crystal & space group & system & method & remark & result \\
\hline
purple plague (AuAl2) & Fm-3m & Ge incorporated on the Al sublattice & r2SCAN & - & Ge Bader charge 0.16 e; local magnetic moment on Ge 0 μB; relaxation volume 0.9 Å^3; closest Ge-Au contact 2.62 Å; closest Ge-Al contact 3.03 Å \\
diamond-cubic germanium & Fd-3m & complex formed by Bi at a substitutional site and As at a substitutional site, at the measured lattice, charge 0 & r2SCAN & - & ⟨q_Bader⟩ over 3 Ge atoms at 2.7 Å from the defect centre 0.08 e; ⟨q_Bader⟩ over 3 Ge atoms at 3.9 Å from the defect centre -0.05 e; ⟨q_Bader⟩ over 2 Ge atoms at 4.0 Å from the defect centre 0.00 e; ⟨q_Bader⟩ over 3 Ge atoms at 4.3 Å from the defect centre 0.03 e; ⟨q_Bader⟩ over 3 Ge atoms at 4.9 Å from the defect centre 0.01 e; ⟨q_Bader⟩ over 3 Ge atoms at 6.4 Å from the defect centre -0.01 e \\
NbSi2 & P6222 & Ge on Nb's site & r2SCAN & - & Ge Bader charge -0.20 e; local magnetic moment on Ge 0 μB; relaxation volume 4.3 Å^3; closest Ge-Si contact 2.49 Å; closest Ge-Nb contact 2.87 Å \\
Ge at an W site in a-W2C & - & mean over sites & r2SCAN & a learned potential made the glass & net Bader charge of Ge -0.05 e; volume of the Bader basin of Ge 14.7 Å^3; magnetic moment of Ge 0 μB; shortest Ge–X distance (X = any atom) 2.40 Å \\
4H-silicon carbide & - & complex formed by Ge incorporated on the Si sublattice and C on the Si site, 4H polytype, charge 0, on the Si site with 4 C at 1.89 to 1.90 Å and the Si site with 4 C at 1.88 to 1.89 Å, atom: Ge with 4 C at 1.94 to 2.00 Å, part of the defect & r2SCAN & - & Ge Bader charge q (ground state) 1.46 e \\
VN & P-6m2 & Ge migration by the vacancy mechanism, on N's site, paired with a vacancy of N & r2SCAN & a structure wasn't relaxed in its final electronic state & germanium Bader net charge in the minimum-energy state -0.76 e; magnetic moment of the germanium atom in the minimum-energy configuration 0 μB; defect relaxation volume in the ground state 13.7 Å^3; d_min(Ge-V) in the lowest-energy configuration 2.21 Å; d_min(Ge-N) in the lowest-energy configuration 2.77 Å \\
MoN & Pnma & added Ge atom, having taken the site of one N, which it pushed off & r2SCAN & - & Ge Bader charge -0.55 e; local magnetic moment on Ge 0 μB; relaxation volume 22.0 Å^3; closest Ge-Mo contact 2.37 Å; closest Ge-N contact 2.68 Å \\
Ge interstitial in a-W4N & - & relaxed from the largest voids, mean over sites & r2SCAN & a learned potential made the glass & Bader charge of Ge at the transition state of the easiest hop -0.55 e; Bader volume of Ge at the transition state of the easiest hop 14.7 Å^3; magnetic moment of Ge at the easiest hop's saddle 0 μB; NN distance of Ge (saddle point, lowest-barrier hop) 2.35 Å \\